| compound | case | theory | Wiberg index for the titanium–fluorine bond | Ti–OH Wiberg bond index | lowest Ti–OH2 Wiberg bond index | maximum Ti–OH₂ Wiberg bond index |
|---|---|---|---|---|---|---|
| [TiF(OH)(H2O)4]2+ (solvent: water) | octahedral, singlet | ωB97M-V/SMD//B3LYP-D4 with no outer waters | 0.89 | 1.31 | 0.34 | 0.45 |